First-principles data

* FeCo$_2$Mg$_4$ (space group I4/mmm, tetragonal), on the lattice of FeCo2Al4: DFT (r2SCAN) calculated band gap 0.00 eV
* Cs$_2$NaGaF$_6$ (space group Fm-3m, cubic): MS2 calculated band gap 6.43 eV
* YIn$_2$AlN$_4$ (space group Cmmm, orthorhombic): HSE12s calculated band gap 1.65 eV
* TiMo$_7$ (space group P4/mmm, tetragonal), -1% biaxial strain in the (001) plane: DFT (r2SCAN) calculated band gap 0.00 eV
* Ni$_5$In (space group Cmmm, orthorhombic): PBEsol+DMFT calculated band gap 0.00 eV
* Y$_4$RuCu$_3$ (space group P4/mmm, tetragonal): hybrid DFT (HSE06) calculated band gap 0.00 eV
* CdTe, -2% biaxial strain in the (111) plane: GLLB-SC calculated band gap 1.31 eV; vs lab value: unstrained CdTe (sphalerite, F-43m): band gap 1.5 eV (at Γ)
* CrAu$_2$Pd (space group P4/mmm, tetragonal): hybrid DFT (HSE06) calculated band gap 0.00 eV
* MgSrNF (space group R3m): GLLB-SC calculated band gap 3.75 eV
* Nb$_3$Mo$_2$Pd (space group P4/mmm, tetragonal): PBEsol+DMFT calculated band gap 0.00 eV
* Be$_3$Zn$_5$S$_8$ (space group P3m1, trigonal): hybrid DFT (HSE06) calculated band gap 4.02 eV
* ordered Mg$_{0.5}$Zn$_{0.5}$Te (space group P-4m2, tetragonal), +2.4% uniaxial strain along [001], other dimensions held: DD-r2SCANH calculated band gap 2.75 eV
* ordered Sc$_{0.5}$In$_{0.25}$Al$_{0.25}$N (space group R-3m, rhombohedral): DFT (LDA) calculated band gap 1.25 eV
* Ag2CdSiSe4 (space group I-42m): HSEsol calculated band gap 1.34 eV
* ScTiNO$_2$ (space group I2$_1$2$_1$2$_1$, orthorhombic): hybrid DFT (HSE06) calculated band gap 2.54 eV
* Sc$_2$AgGa$_3$ (space group P3m1, trigonal): HISS calculated band gap 0.00 eV